Computed values

At the r2SCAN+rVV10 with HSE06 band edges level, monolayer BiOCl contacted by TiTe2 (remark: this method failed a lab check: a barrier's change between two contacts, against spectra) shows an n-type barrier height of 0.228 eV.

According to r2SCAN+rVV10 with HSE06 band edges, monolayer PbI2 contacted by Zn(0001) (remark: this method failed a lab check: a barrier's change between two contacts, against spectra) has an n-type barrier height of -0.117 eV.

According to r2SCAN+rVV10 with HSE06 band edges, monolayer PbI2 contacted by Al(111) (remark: this method failed a lab check: a barrier's change between two contacts, against spectra) has an n-type barrier height of -0.192 eV.

At the r2SCAN+rVV10 with HSE06 band edges level, monolayer BiOI contacted by TiTe2 (remark: this method failed a lab check: a barrier's change between two contacts, against spectra) shows an n-type barrier height of 0.118 eV.

According to r2SCAN+rVV10 with HSE06 band edges, Tl(0001) on Si3N4(10−10) (α-silicon nitride structure) has an n-type barrier height of 4.10 eV.

According to r2SCAN with HSE06 band edges, a V3Ir/AlGaN2(10-10) stack (remark: this method failed its lab check) has an n-type barrier height of 1.65 eV and a p-type barrier height of 2.53 eV.

According to r2SCAN+rVV10 with HSE06 band edges, P63/mcm Hf5Ge3(10-10) on Cmc21 Bi2GeO5(110) (remark: this method failed a lab check: a barrier's change between two metals on one substrate) has an n-type barrier height of 0.52 eV.

At the r2SCAN with HSE06 band edges level, a NbIr/4H-SiC(000-1) stack (remark: this method failed its lab check) shows an n-type barrier height of 1.11 eV and a p-type barrier height of 2.03 eV.

At the r2SCAN with hybrid band edges level, the GaN–a-Sr0.9Al0.1O1.05 interface (remark: a learned potential made the glass; this method failed a lab check: barrier for electrons) shows a ΔE_c (insulator relative to the semiconductor) of 1.506 eV.

At the r2SCAN+rVV10 with HSE06 band edges level, monolayer Bi2Se3 contacted by Au(110) (remark: this method failed a lab check: a barrier's change between two contacts, against spectra) shows an n-type barrier height of -0.895 eV.

According to r2SCAN+rVV10 with HSE06 band edges, orthorhombic perovskite-structured LaScO3(010) covered by Hf(0001) has an n-type barrier height of 1.78 eV.

At the r2SCAN with HSE06 band edges level, a Nb3Ge/CdZnTe2(110) stack (remark: this method failed its lab check) shows an n-type barrier height of 0.66 eV and a p-type barrier height of 0.81 eV.

According to r2SCAN+rVV10 with HSE06 band edges, SiO2(111) (α-cristobalite type) covered by Ag(111) has an n-type barrier height of 2.51 eV. Experimentally, Ag on SiO2 (amorphous) has a Schottky barrier for electrons of 4.2 eV (film, SiO2 electron affinity taken as 0.9 eV, C-V).

At the r2SCAN+rVV10 with HSE06 band edges level, I41md TaP(001) on Pmc21 ScAlN2(010) [wurtzite (10-10)] (remark: this method failed a lab check: a barrier's change between two metals on one substrate) shows an n-type barrier height of 2.52 eV and a p-type barrier height of 1.69 eV.

At the r2SCAN+rVV10 with HSE06 band edges level, I4/mcm Mo5Si3(110) on I23 Bi12GeO20(100) (remark: this method failed a lab check: a barrier's change between two metals on one substrate) shows an n-type barrier height of 0.75 eV.

According to r2SCAN+rVV10 with HSE06 band edges, I4/mmm NbGa3(101) on R3m Sb2TeSe2(0001) (remark: this method failed a lab check: a barrier's change between two metals on one substrate) has an n-type barrier height of -0.06 eV and a p-type barrier height of 0.39 eV.

At the r2SCAN with HSE06 band edges level, an Yb/β-Ga2O3(100) stack (remark: this method failed its lab check) shows an n-type barrier height of 0.13 eV and a p-type barrier height of 4.06 eV.

According to r2SCAN with HSE06 band edges, a Ca2In/Ga2AsP(110) stack (remark: this method failed its lab check) has an n-type barrier height of 1.12 eV and a p-type barrier height of 0.69 eV.

At the r2SCAN with hybrid band edges level, amorphous Ti1O1.45N0.36 on monolayer WS2 (remark: a learned potential made the glass; this method failed its lab check) shows a ΔE_c (insulator relative to the semiconductor) of 0.018 eV.

At the r2SCAN+rVV10 with HSE06 band edges level, the Cu(110)/Ge4As2Te7(0001) interface (remark: this method failed a lab check: a barrier's change between two metals on one substrate) shows an n-type barrier height of -0.06 eV and a p-type barrier height of 0.18 eV.

At the r2SCAN+rVV10 with HSE06 band edges level, the HfSiS(001)/ZnAs(100) interface (remark: this method failed a lab check: a barrier's change between two metals on one substrate) shows an n-type barrier height of 0.30 eV and a p-type barrier height of 0.61 eV.

According to r2SCAN+rVV10 with HSE06 band edges, the Co2FeAl(111)/Ge4As2Te7(0001) interface (remark: this method failed a lab check: a barrier's change between two metals on one substrate) has an n-type barrier height of -0.08 eV.

At the r2SCAN with HSE06 band edges level, a Zr2Pd/Ga2AsP(001) stack (remark: this method failed its lab check) shows an n-type barrier height of 0.81 eV and a p-type barrier height of 0.99 eV.

According to r2SCAN+rVV10 with HSE06 band edges, monolayer BiOCl contacted by Pt(110) (remark: this method failed a lab check: a barrier's change between two contacts, against spectra) has an n-type barrier height of 0.045 eV.

According to r2SCAN+rVV10 with HSE06 band edges, orthorhombic perovskite-structured LaScO3(010) covered by Ru(0001) has an n-type barrier height of 3.00 eV.

At the r2SCAN+rVV10 with HSE06 band edges level, berlinite-structured AlPO4(10−12) covered by Pb(111) shows an n-type barrier height of 2.35 eV.

At the r2SCAN+rVV10 with HSE06 band edges level, lithium niobate-structured LiTaO3(11−20) covered by Ir(001) shows an n-type barrier height of 1.96 eV.

At the r2SCAN with HSE06 band edges level, a WIr/AlGaN2(10-10) stack (remark: this method failed its lab check) shows an n-type barrier height of 1.96 eV and a p-type barrier height of 2.22 eV.

According to r2SCAN+rVV10 with HSE06 band edges, Pm-3m NdHg(100) on Pbca ZnAs(010) (remark: this method failed a lab check: a barrier's change between two metals on one substrate; 4f levels left out) has an n-type barrier height of 0.41 eV and a p-type barrier height of 0.50 eV.

At the r2SCAN with HSE06 band edges level, a PtSi/InGaP2(001) stack (remark: this method failed a lab check: a barrier's change between two contacts on one III–V crystal; this method failed a lab check: a barrier's change between two nitrides or other such compounds on Si or Ge) shows an n-type barrier height of 0.99 eV and a p-type barrier height of 0.74 eV.

According to r2SCAN with HSE06 band edges, a La/CdZnTe2(001) stack (remark: this method failed a lab check: a barrier's change between two contacts on one III–V crystal; this method failed a lab check: a barrier's change between two nitrides or other such compounds on Si or Ge) has an n-type barrier height of -0.18 eV and a p-type barrier height of 1.66 eV.

At the r2SCAN with hybrid band edges level, the monolayer WSe2–a-Al2O3 interface (remark: a learned potential made the glass; this method failed its lab check) shows a ΔE_c (insulator relative to the semiconductor) of 1.202 eV.